PBEsol predicts that K2CoI4 (space group P21/m, no. 11) (+1.6% biaxial strain in the (001) plane) has a maximum spin magnetic moment on a single atom of 2.229 μ_B, a strain energy of 0.726 meV per atom and a mean in-plane normal stress in the tension-positive convention of 0.197 GPa. r2SCAN gives Li2MnSbO4 (space group Pmn21, no. 31) a maximum spin magnetic moment on a single atom of 4.370 μ_B. LDA predicts that Pd2NiCd (space group Pmm2, no. 25) (spins ferromagnetic) has a maximum spin magnetic moment on a single atom of 0.265 μ_B. HSEsol predicts that cubic LaCoO3 (space group Pm-3m) (remark: doubtful) has a maximum spin magnetic moment on a single atom of 0.006 μ_B. PBEsol gives NaCrO2 (space group C2/m, no. 12) a maximum spin magnetic moment on a single atom of 2.311 μ_B. r2SCAN gives K2CdFeF6 (space group P4/mmm) a maximum spin magnetic moment on a single atom of 3.680 μ_B. WC+U predicts that CaMn2O4 (space group C2/c) has a maximum spin magnetic moment on a single atom of 3.573 μ_B. In experiments on CaMn2O4 (orthorhombic, Pbcm), the ordered moment is 3.6 μB (for Mn, 4.2 K). HSE06 predicts that Cr2SSe (space group P3m1, no. 156) has a maximum spin magnetic moment on a single atom of 3.821 μ_B. PBE predicts that Ni2CuAg (space group Amm2, no. 38) has a maximum spin magnetic moment on a single atom of 0.249 μ_B. HSE06 gives hexagonal YFeO3 (space group P63/mmc, no. 194) (+4.5% biaxial strain in the (0001) plane) (remark: not the ground state) a maximum spin magnetic moment on a single atom of 4.193 μ_B. PBE+U gives Ni3Cu2SnO8 (space group P63mc) a maximum spin magnetic moment on a single atom of 1.620 μ_B. r2SCAN predicts that CuCrV3O10 (space group C2/m, no. 12) has a maximum spin magnetic moment on a single atom of 2.310 μ_B.